tetragonal HgBe₄Te₅ [I4̄, tetragonal] | r²SCAN+rVV10 | E_form -0.38 eV per atom
tetragonal SrPd₂As₂ [I4/mmm, tetragonal] | DFT-r2SCAN | E_form -0.84 eV per atom
triclinic FeSi₂₂O₄₄(PO₄) [P1, triclinic] | DFT-r2SCAN | E_form -2.93 eV per atom
monoclinic Bi₅GaSi₆O₂₁ [C2, monoclinic] | B3LYP | E_form -2.23 eV per atom
rhombohedral CuZn₆Be₆GeS₁₄ [R3, rhombohedral] | r²SCANh | E_form -0.94 eV per atom
orthorhombic NaHf₂N₃ [Fddd, orthorhombic] | DFT-r2SCAN | E_form -1.62 eV per atom
LiHfAl2 [Fm-3m] | DFT-PBEsol | E_form -0.10 eV per atom
trigonal Pt₈Ag₁₄F [P3m1, trigonal] | DFT-r2SCAN | E_form -0.15 eV per atom